First-principles data

r²SCAN and r²SCAN+rVV10 run on MgSb2Se4 (C2/m) finished: electronic permittivity = 8.60, ionic permittivity = 12.0, refractive index = 2.93, birefringence = 0.662, reflectance below the gap = 0.242, electronic polarisability = 34.0 Å³ per formula unit
hybrid DFT (HSE06) run on YAg2SbS4 (P2/m) finished: electronic permittivity = 10.5, refractive index = 3.24, birefringence = 0.437, reflectance below the gap = 0.279, electronic polarisability = 31.0 Å³ per formula unit